Computed values

HSE06 hybrid DFT gives Cu substituting for V in scheelite-type YVO4 (space group I41/a) (1 in 4) (remark: doubtful) a calculated widest DOS gap near the Fermi level EF of 1.232 eV. When undoped YVO4 (I41/amd) is measured, the band gap is 3.8 eV.
DFT (PBEsol) gives a (11-20)-oriented potassium chromite surface (space group P63/mmc) (6.1 Å film) (remark: not the ground state) a maximum local spin moment of 2.478 μ_B.
HSE06 hybrid DFT predicts that a (001)-oriented BiGaO3 surface (space group Pnma) (10.8 Å film) (remark: doubtful: the cells may differ in a second way, such as a distortion that only some of them made, so their differences needn't come from the stated change) has an ionization potential (IP) of 5.45 eV.
PBEsol+DMFT predicts that a (001) film of PtPd8Sn2 (about 12 Å thick (on the ordered crystal's own axes), with Au for the outermost Pd) has a max. long-lived d moment (PM state) of 0.012 μ_B, a largest instantaneous d-shell magnetic moment of 0.678 μ_B and a m*/m_band of 1.018.